At the LDA (VWN) level, chalcopyrite GaCuTe2 (I-42d, No. 122) (+3% [110] uniaxial strain) shows a calculated min. direct gap of 0.179 eV. Experiment gives unstrained GaCuTe2 (chalcopyrite, I-42d) a band gap of 1.23 eV.